Simulation summary

GaAs (space group F-43m), Cu on Ga's site at the As core of the perfect 60° dislocation, Burgers vector 1/2⟨110⟩, line along ⟨110⟩, glide plane (111), core structure: glide set, with a 5/7 ring and a single period, one defect per 16.0 Å of line by r2SCAN meta-GGA -> dNN(Cu), bulk, q = -2 2.35 Å, Löwdin charge of Cu in the bulk, charge state -2 0.74 e